Computed values

interstitial H beneath the mixed Si/Ti-terminated (131) surface of C54 TiSi2, axes a < b < c, 1.4 H atoms/nm², most stable site at most 2.15 Å below the surface by rev-vdW-DF2 (remark: this method missed its lab check on pure metals) => ΔE_abs for ½ H2(g) → H(abs) (exothermic negative) 0.41 eV, energy relative to adsorbed H 0.69 eV
2D TaOCl2 (monolayer, NbOI2 prototype), without the polar distortion, lattice held at that of the polar form by r²SCAN+rVV10 (remark: not checked against measurements; it has no polar well) => total energy minus that of the polar form 0.0 meV per 8-atom cell
Al(111) (clean surface), ordered monolayer of the phosphonic acid C12H27O3P (R-PO(OH)2 → RPO3* + H2, R = dodecyl) by rev-vdW-DF2 (remark: this kind of calculation missed its lab check; at one density or more, the molecules pull a cation off the surface, and may etch it) => surface density that minimises the energy per adsorbed molecule (3.63, 4.15 and 4.84 compared) 4.84 molecules/nm²
solid C10H24Cl2GeN6 (SMILES CN(C)C(=[N][Ge]([Cl])([Cl])[N]=C(N(C)C)N(C)C)N(C)C), crystalline molecular solid, P21/c symmetry, primitive-cell Z = 4 by r²SCAN-D4//rev-vdW-DF2 (remark: the same calculation in rev-vdW-DF2 missed its lab check on differences between like compounds; melting and decomposition are ignored) => common logarithm of the equilibrium vapor pressure in Pa at 25 °C -3.5, common logarithm of the equilibrium vapor pressure in Pa at 125 °C 1.9, common logarithm of the equilibrium vapor pressure in Pa at 175 °C 3.6, common logarithm of the equilibrium vapor pressure in Pa at 225 °C 5.0, temperature for a sublimation pressure of 1 Torr 405 K
cation-codoped polar orthorhombic HfO2 containing Sc (12.5% of cation sites) and Mo (6.25% of cation sites), stress-free, one Hf26Sc4Mo2O64 SQS, monodomain, 1 = long axis, 3 = polarization direction with fluorite as the nonpolar reference by DFT (r2SCAN) (remark: not checked against measurements) => 33 component of the piezoelectric strain tensor d -2.1 pm/V, 31 component of the piezoelectric strain tensor d -7.7 pm/V, 32 component of the piezoelectric strain tensor d -1.9 pm/V, 15 component of the piezoelectric strain tensor d -6.8 pm/V, 24 component of the piezoelectric strain tensor d 6.3 pm/V, effective d33,f of a film clamped by its substrate, along c -4.22 pm/V
C5H6(ad) → C5H5(ad) + H(ad) on the (100) facet of Ir by r²SCAN+rVV10//rev-vdW-DF2 (remark: the same calculation in rev-vdW-DF2 missed its lab check) => transition-state energy relative to the adsorbed reactant 0.27 eV, transition-state level on the energy profile, with the gas-phase reactant as zero -3.17 eV
cation-codoped polar orthorhombic ZrO2 containing Al (6.25% of cation sites) and Ta (6.25% of cation sites), (001) film, εxx = εyy = -2%, single SQS cell (Zr28Al2Ta2O64), lowest unconstrained switching pathway found, 32 f.u. switched by DFT-LDA (remark: not checked against measurements) => ferroelectric switching barrier 21.5 meV per formula unit
AlN(10-10) with OH and H coadsorbed one per site on all first-layer Al and N atoms respectively, band of the Al-O stretch of OH bonded to Al (2 modes per cell) at the reacting site after the step O-H* + HfCl4 → O-HfCl3* + HCl, 0.9 nm² per periodic cell by r²SCAN+rVV10 (remark: the product may have lower forms) => harmonic wavenumber of the lowest mode in the band 800 cm^-1, position of the band's highest-lying mode in the harmonic approximation 825 cm^-1
amorphous InGaZnO4 with 6.9 OH per nm², reaction OH* + MeOH → OMe* + H2O (surface group's replacement), 1.16 nm² cell by r²SCAN+rVV10 (remark: one patch of a glass that a learned potential made; so low a frequency is only rough) => TS imaginary frequency (lower bound) 99 cm^-1
amorphous mixed oxide of indium, gallium and zinc in the atomic proportions 3:1:1, H atom (of a hydroxyl; nearest O at 0.999 and 1.60 Å; its O has Zn at 1.91 Å (which has 5 O), In at 2.15 Å (6 O), In at 2.59 Å (6 O)) at interstitial H (charge -1; as a hydroxyl; nearest metals Zn at 2.3 Å, In at 2.4 Å, In at 2.5 Å, In at 3.0 Å and In at 3.2 Å) by LAK on r²SCAN geometries (remark: such values missed their lab check, which had only other elements; a learned potential made the glass; it may ionize in a larger cell; metals trap two of the electrons, and in HSE06 such forms are almost never as stable as charge +1) => C_Q (e²qQ/h) of ²H 0.186 MHz, asymmetry parameter of the nuclear quadrupole interaction 0.09
amorphous In-Ga-Zn oxide (In:Ga:Zn = 4:1:1), In atom (bonded to 6 O; 3.50 Å from the defect) at an O vacancy (charge 0; the missing O was bonded to 4 In; nearest metals In at 1.8 Å, In at 2.1 Å, In at 2.2 Å, In at 2.8 Å and In at 3.5 Å) by DFT (r2SCAN) (remark: not checked against measurements; a learned potential made the glass; includes a lasting rearrangement of the glass; with the core hole its sign may differ) => ΔEB(In 1s, initial state) with respect to the pristine-film In average 0.33 eV, change in the atom's initial-state In 1s binding energy on introducing the defect -0.02 eV
a-GaZnO (Ga:Zn = 1:1), Ga atom (with a share of the trapped electrons; neighbours O at 1.88, 1.90 and 1.91 Å; nearest metal Ga at 2.41 Å; 4.21 Å from the defect) at interstitial H (charge -1; as a hydroxyl; nearest metals Zn at 2.2 Å, Zn at 2.5 Å, Ga at 2.7 Å, Ga at 2.8 Å and Ga at 3.0 Å) by LAK on r²SCAN geometries (remark: such values missed their lab check; a learned potential made the glass; metals trap two of the electrons) => NQCC C_Q for Ga-71 -24.2 MHz, asymmetry parameter of the nuclear quadrupole interaction 0.27
Ni growth on Ni(111) by thermal ALD from the amidinate Ni(Me-amd)2 and then H2, doses: 10 Pa for 2 s then 100 Pa for 10 s, with 5 s purges, Me-amd: N,N'-dimethylacetamidinate by a mean-field microkinetic model on r²SCAN+rVV10//rev-vdW-DF2 (worse than guessing on published processes) (remark: this model missed its lab check; the model has no sink for the precursor's carbon, so any that stays limits growth; no growth of Ni; that may be false, as this functional puts deposition too far uphill) => net number of Ni atoms deposited per unit area per cycle at 100 °C 0.00 atoms/nm², net number of Ni atoms deposited per unit area per cycle at 200 °C 0.00 atoms/nm²
amorphous mixed oxide of indium, gallium and zinc in the atomic proportions 5:1:6, O atom (bonded to 3 In and 1 Zn; 2.54 Å from the defect) at interstitial H (charge -1; as H on metal; nearest metals Zn at 1.7 Å, Zn at 1.9 Å, In at 2.3 Å, Zn at 2.5 Å and Zn at 3.1 Å) by HSE06 on r²SCAN geometries (remark: such values missed their lab check; a learned potential made the glass; usually not the lowest form at this charge; includes a lasting rearrangement of the glass) => nuclear quadrupole coupling constant C_Q of ¹⁷O -1.87 MHz
Cl* on Ni-precovered, Al/Ni-terminated NiAl(110) (22.4 Ni*/nm²), slab cell with a surface area of 0.94 nm² by rev-vdW-DF2 (remark: the surface itself rearranges; the layer rearranges into a lower form than its reference) => shortest Cl-Ni distance (adsorbate Cl, surface Ni) 2.19 Å
amorphous mixed oxide of indium, gallium and zinc in the atomic proportions 2:1:2, O atom (bonded to 2 In and 1 Ga at 1.85 to 2.25 Å), undefected host, quenched structure no. 7 by r²SCAN with semicore states (remark: such values missed their lab check; a learned potential made the glass) => nuclear quadrupole coupling constant C_Q of ¹⁷O 4.60 MHz
a-InGaO (In:Ga = 3:1), In atom (with a share of the trapped electrons; neighbours O at 2.04, 2.23, 2.25, 2.37 and 2.39 Å; nearest metal In at 2.87 Å; 1.96 Å from the defect) at an O vacancy (charge 0; the missing O was bonded to 3 In and 1 Ga; nearest metals In at 1.8 Å, In at 2.0 Å, Ga at 2.1 Å, In at 2.7 Å and Ga at 3.7 Å) by DFT (r2SCAN) (remark: such values missed their lab check, which had only other elements; a learned potential made the glass; it may ionize in a larger cell) => indium-115 quadrupolar coupling C_Q -279 MHz, asymmetry parameter of the nuclear quadrupole interaction 0.54
hydroxylated β-Ga2O3 substrate, (010) face, OH site density 5.8 nm^-2 (terminal) and 5.8 nm^-2 (bridging), reaction O-InCl2* + H2O → O-InCl(OH)* + HCl (co-reactant's ligand exchange; following O-H* + InCl3 → O-InCl2* + HCl; the grafted In is bonded to one O and two OH of the surface), in-plane supercell area 1.37 nm² by transition-state theory on RPBE//r²SCAN+rVV10 (remark: r2SCAN+rVV10 missed its lab check on barriers; the barrier may be largely the molecule's release from another site) => base-10 logarithm of the per-site rate (s⁻¹, per free site) of barrier crossing from the gas at 1 Torr and 100 °C -7.8, base-10 logarithm of the per-site rate (s⁻¹, per free site) of barrier crossing from the gas at 1 Torr and 200 °C -5.9, base-10 logarithm of the per-site rate (s⁻¹, per free site) of barrier crossing from the gas at 1 Torr and 300 °C -4.6, base-10 logarithm of the per-site rate (s⁻¹, per free site) of barrier crossing from the gas at 1 Torr and 400 °C -3.6
SiClCH3* → SiCH3* + Cl* on Mo5Si3(110) by non-spin-polarized r²SCAN+rVV10//rev-vdW-DF2 in VASP (remark: the same calculation in rev-vdW-DF2 missed its lab check; these minima needn't be the lowest) => forward reaction barrier relative to the local minimum directly before the TS 0.813 eV, activation energy for the back reaction from the local minimum just after the saddle point 1.229 eV
H_i defect in amorphous Ga-Zn oxide, cation ratio Ga:Zn = 5:1, 174-atom cell, configuration 6, Fermi energy at the conduction band edge, ½H2 reference by DFT (r2SCAN) (remark: a learned potential made the glass; the activation energy is too high, to judge by measurements) => E_f + Em (lowest formation energy, long-range migration barrier), q = +1 0.77 eV
O vacancy in the near-interface region of amorphous Al2O3 on a single MoS2 layer, 6.2 Å into the amorphous Al2O3 from interface 1, total charge 0, reaction: the O vacancy + H2 → 2 H on its cations by r²SCAN+rVV10 (remark: one path at one site in one model; may include a change elsewhere in the stack; the H2 is bound to the site; not checked against measurements) => relative energy of the initial state (zero: separated neutral site and H2 gas molecule) 0.69 eV, energy of the final state with respect to the neutral site plus free H2 -2.12 eV
a-InZnO (In:Zn = 2:1), In atom (neighbours O at 2.11, 2.11, 2.18, 2.19 and 2.32 Å; H at 1.97 Å; nearest metal In at 3.22 Å; 1.97 Å from the defect) at an O vacancy holding one H (charge -1; as H on metal; the missing O was bonded to 3 In; nearest metals In at 1.7 Å, In at 2.3 Å, In at 2.5 Å, In at 3.0 Å and In at 3.0 Å) by LAK on r²SCAN geometries (remark: such values missed their lab check, which had only other elements; a learned potential made the glass; the structure isn't a minimum in HSE06; it may ionize in a larger cell; metals trap two of the electrons, and in HSE06 such forms are almost never as stable as charge +1) => indium-115 quadrupolar coupling C_Q 264 MHz, asymmetry parameter of the nuclear quadrupole interaction 0.15
first intermediate in the aqueous cleavage of the Si-Si bond of SiF3-SiH3 (a cluster model of silicon) by F⁻ with NH4⁺, 3 further explicit waters, etchant at 1 mol/L, its parts already together, associative path; at this point: adduct by ωB97M-V/SMD//B3LYP-D4 => Si–Si(leaving group) Wiberg bond index 0.90, IAO atomic charge at the Si centre 1.68 e, IAO-derived partial atomic charge on the Si being displaced 0.27 e
CH2CHCHC adsorbed on Al-terminated Ni2Al3(10-11) by rev-vdW-DF2 (remark: this method missed its lab check) => ΔEf [CH4(g)/H2(g) reference] 3.34 eV